Computed values

Q: What does r²SCAN+rVV10 give for the reaction O-H* + (O)2GaMe* → (O)3Ga* + CH4 (later ligand exchange; following O-H* + GaMe3 → O-GaMe2* + CH4 and then O-H* + O-GaMe2* → (O)2GaMe* + CH4; the grafted Ga is bonded to two O of the surface) on a-SiO2 surface, OH coverage 4.1 nm⁻² (1.45 nm² supercell) (remark: one patch of a glass that a learned potential made)?
A: The q_Bader of the reacting O atom at the TS is -1.47 e, the q_Bader of the reacting H atom at the TS is 0.42 e, the q_Bader of the reacting Ga atom at the TS is 1.90 e and the q_Bader of the reacting C atom at the TS is -0.50 e.